Simulation summary

With LAK, we obtain for La3Ta2N6 (space group I4/mmm) (r2SCAN structure) an a-axis ρ₀λ figure of merit in the constant-mean-free-path approximation of 26.7 ×10⁻¹⁶ Ω m², a ρλ along the c axis at constant λ of 773 ×10⁻¹⁶ Ω m² and a product of bulk resistivity and electron mean free path ρ<sub>0λ</sub> (constant λ, conductivity averaged over directions) of 39.4 ×10⁻¹⁶ Ω m².
With LAK, we obtain for Zr<sub>7</sub>P<sub>4</sub> (space group C2/m) (r2SCAN structure, axes b < c < a) a product of bulk resistivity and electron mean free path ρ<sub>0λ</sub> (constant λ, conductivity averaged over directions) of 30.3 ×10⁻¹⁶ Ω m².
With LAK, we obtain for LuCd<sub>2</sub> (space group P6/mmm) (r2SCAN structure) (remark: the lattice has imaginary phonons at 295 K in one or more functionals) an a-axis ρ₀λ figure of merit in the constant-mean-free-path approximation of 13.1 ×10⁻¹⁶ Ω m², a ρλ along the c axis at constant λ of 7.67 ×10⁻¹⁶ Ω m² and a product of bulk resistivity and electron mean free path ρ<sub>0λ</sub> (constant λ, conductivity averaged over directions) of 10.6 ×10⁻¹⁶ Ω m².
Calculations on SrNi<sub>2</sub>Ge (space group P6<sub>3</sub>/mmc) (r2SCAN structure) with r2SCAN+SOC yield an a-axis ρ₀λ figure of merit in the constant-mean-free-path approximation of 7.58 ×10⁻¹⁶ Ω m², a ρλ along the c axis at constant λ of 94.0 ×10⁻¹⁶ Ω m² and a product of bulk resistivity and electron mean free path ρ<sub>0λ</sub> (constant λ, conductivity averaged over directions) of 10.9 ×10⁻¹⁶ Ω m².
Calculations on Os<sub>2</sub>Al<sub>3</sub> (space group I4/mmm) (r2SCAN structure) with PBEsol yield an a-axis ρ₀λ figure of merit in the constant-mean-free-path approximation of 11.7 ×10⁻¹⁶ Ω m², a ρλ along the c axis at constant λ of 39.2 ×10⁻¹⁶ Ω m² and a product of bulk resistivity and electron mean free path ρ<sub>0λ</sub> (constant λ, conductivity averaged over directions) of 15.3 ×10⁻¹⁶ Ω m².
Calculations on CdMo6S8 (space group R-3) (r2SCAN structure) with r²SCAN yield an a-axis ρ₀λ figure of merit in the constant-mean-free-path approximation of 33.6 ×10⁻¹⁶ Ω m², a ρλ along the c axis at constant λ of 27.5 ×10⁻¹⁶ Ω m² and a product of bulk resistivity and electron mean free path ρ<sub>0λ</sub> (constant λ, conductivity averaged over directions) of 31.3 ×10⁻¹⁶ Ω m².
With PBEsol, we obtain for TaReSi (space group P-62m) (r2SCAN structure) an a-axis ρ₀λ figure of merit in the constant-mean-free-path approximation of 20.5 ×10⁻¹⁶ Ω m², a ρλ along the c axis at constant λ of 11.9 ×10⁻¹⁶ Ω m² and a product of bulk resistivity and electron mean free path ρ<sub>0λ</sub> (constant λ, conductivity averaged over directions) of 16.5 ×10⁻¹⁶ Ω m².
With r²SCAN, we obtain for LiCaGe<sub>2</sub> (space group Pnma) (r2SCAN structure, axes b < a < c) an a-axis ρ₀λ figure of merit in the constant-mean-free-path approximation of 37.4 ×10⁻¹⁶ Ω m², a resistivity–mean free path product for transport along b, constant-λ approximation of 17.7 ×10⁻¹⁶ Ω m², a ρλ along the c axis at constant λ of 50.1 ×10⁻¹⁶ Ω m² and a product of bulk resistivity and electron mean free path ρ<sub>0λ</sub> (constant λ, conductivity averaged over directions) of 29.1 ×10⁻¹⁶ Ω m².
Calculations on ScAg<sub>2</sub> (space group I4/mmm) (r2SCAN structure) with PBEsol yield an a-axis ρ₀λ figure of merit in the constant-mean-free-path approximation of 15.8 ×10⁻¹⁶ Ω m², a ρλ along the c axis at constant λ of 16.6 ×10⁻¹⁶ Ω m² and a product of bulk resistivity and electron mean free path ρ<sub>0λ</sub> (constant λ, conductivity averaged over directions) of 16.1 ×10⁻¹⁶ Ω m².
With PBEsol, we obtain for Y<sub>2</sub>Ru<sub>3</sub>Ge<sub>5</sub> (space group Ibam) (r2SCAN structure, axes c < a < b) an a-axis ρ₀λ figure of merit in the constant-mean-free-path approximation of 79.9 ×10⁻¹⁶ Ω m², a resistivity–mean free path product for transport along b, constant-λ approximation of 192 ×10⁻¹⁶ Ω m², a ρλ along the c axis at constant λ of 53.6 ×10⁻¹⁶ Ω m² and a product of bulk resistivity and electron mean free path ρ<sub>0λ</sub> (constant λ, conductivity averaged over directions) of 82.5 ×10⁻¹⁶ Ω m².
Calculations on CsCl-type TiBe (r2SCAN structure) with HSE06 (remark: it may really have a gap in this method) yield a resistivity–mean free path product, constant-λ approximation of 31.6 ×10⁻¹⁶ Ω m².
With HSE06, we obtain for anti-CdI2-type Ti<sub>2</sub>O (r2SCAN structure) an a-axis ρ₀λ figure of merit in the constant-mean-free-path approximation of 20.4 ×10⁻¹⁶ Ω m², a ρλ along the c axis at constant λ of 11.0 ×10⁻¹⁶ Ω m² and a product of bulk resistivity and electron mean free path ρ<sub>0λ</sub> (constant λ, conductivity averaged over directions) of 15.9 ×10⁻¹⁶ Ω m².
Calculations on YAu<sub>2</sub> (space group I4/mmm) (r2SCAN structure) with PBEsol yield an a-axis ρ₀λ figure of merit in the constant-mean-free-path approximation of 16.9 ×10⁻¹⁶ Ω m², a ρλ along the c axis at constant λ of 14.0 ×10⁻¹⁶ Ω m² and a product of bulk resistivity and electron mean free path ρ<sub>0λ</sub> (constant λ, conductivity averaged over directions) of 15.8 ×10⁻¹⁶ Ω m².
With HSE06, we obtain for La<sub>2</sub>Pd<sub>2</sub>In (space group P4/mbm) (r2SCAN structure) an a-axis ρ₀λ figure of merit in the constant-mean-free-path approximation of 19.8 ×10⁻¹⁶ Ω m², a ρλ along the c axis at constant λ of 18.8 ×10⁻¹⁶ Ω m² and a product of bulk resistivity and electron mean free path ρ<sub>0λ</sub> (constant λ, conductivity averaged over directions) of 19.5 ×10⁻¹⁶ Ω m².
Calculations on α-Nb<sub>2</sub>C (space group Pnma) (r2SCAN structure, axes b < c < a) with r²SCAN yield an a-axis ρ₀λ figure of merit in the constant-mean-free-path approximation of 43.8 ×10⁻¹⁶ Ω m², a resistivity–mean free path product for transport along b, constant-λ approximation of 43.6 ×10⁻¹⁶ Ω m², a ρλ along the c axis at constant λ of 31.2 ×10⁻¹⁶ Ω m² and a product of bulk resistivity and electron mean free path ρ<sub>0λ</sub> (constant λ, conductivity averaged over directions) of 38.5 ×10⁻¹⁶ Ω m².
With LAK, we obtain for Nb<sub>3</sub>B<sub>4</sub> (space group Immm) (r2SCAN structure, axes a < b < c) an a-axis ρ₀λ figure of merit in the constant-mean-free-path approximation of 8.82 ×10⁻¹⁶ Ω m², a resistivity–mean free path product for transport along b, constant-λ approximation of 11.1 ×10⁻¹⁶ Ω m², a ρλ along the c axis at constant λ of 12.7 ×10⁻¹⁶ Ω m² and a product of bulk resistivity and electron mean free path ρ<sub>0λ</sub> (constant λ, conductivity averaged over directions) of 10.6 ×10⁻¹⁶ Ω m².
With r²SCAN, we obtain for A15 Mo<sub>3</sub>Sn (remark: not checked against measurements) a resistivity–mean free path product, constant-λ approximation of 9.84 ×10⁻¹⁶ Ω m².
Calculations on full-Heusler LuNi<sub>2</sub>Sn (r2SCAN structure) with LAK yield a resistivity–mean free path product, constant-λ approximation of 13.9 ×10⁻¹⁶ Ω m².
Calculations on B2 CaPd (r2SCAN structure) with r²SCAN yield a resistivity–mean free path product, constant-λ approximation of 17.1 ×10⁻¹⁶ Ω m².
Calculations on Ba<sub>2</sub>Bi<sub>3</sub> (space group Immm) (r2SCAN structure, axes a < b < c) with r2SCAN+SOC (remark: without dispersion, so weakly bound layers or chains may lie too far apart) yield an a-axis ρ₀λ figure of merit in the constant-mean-free-path approximation of 46.1 ×10⁻¹⁶ Ω m², a resistivity–mean free path product for transport along b, constant-λ approximation of 13.6 ×10⁻¹⁶ Ω m², a ρλ along the c axis at constant λ of 229 ×10⁻¹⁶ Ω m² and a product of bulk resistivity and electron mean free path ρ<sub>0λ</sub> (constant λ, conductivity averaged over directions) of 30.2 ×10⁻¹⁶ Ω m².
With PBEsol, we obtain for LuAl (space group Pbcm) (r2SCAN structure, axes c < a < b) an a-axis ρ₀λ figure of merit in the constant-mean-free-path approximation of 27.6 ×10⁻¹⁶ Ω m², a resistivity–mean free path product for transport along b, constant-λ approximation of 26.9 ×10⁻¹⁶ Ω m², a ρλ along the c axis at constant λ of 14.3 ×10⁻¹⁶ Ω m² and a product of bulk resistivity and electron mean free path ρ<sub>0λ</sub> (constant λ, conductivity averaged over directions) of 20.9 ×10⁻¹⁶ Ω m².
With LAK, we obtain for LaPdTl (space group P-62m) (r2SCAN structure) an a-axis ρ₀λ figure of merit in the constant-mean-free-path approximation of 26.9 ×10⁻¹⁶ Ω m², a ρλ along the c axis at constant λ of 12.1 ×10⁻¹⁶ Ω m² and a product of bulk resistivity and electron mean free path ρ<sub>0λ</sub> (constant λ, conductivity averaged over directions) of 19.1 ×10⁻¹⁶ Ω m².
With r²SCAN, we obtain for TiNiGe (space group Pnma) (r2SCAN structure, axes b < a < c) an a-axis ρ₀λ figure of merit in the constant-mean-free-path approximation of 189 ×10⁻¹⁶ Ω m², a resistivity–mean free path product for transport along b, constant-λ approximation of 82.3 ×10⁻¹⁶ Ω m², a ρλ along the c axis at constant λ of 134 ×10⁻¹⁶ Ω m² and a product of bulk resistivity and electron mean free path ρ<sub>0λ</sub> (constant λ, conductivity averaged over directions) of 121 ×10⁻¹⁶ Ω m².
With LAK, we obtain for rock salt SnP (remark: not checked against measurements) a resistivity–mean free path product, constant-λ approximation of 9.39 ×10⁻¹⁶ Ω m².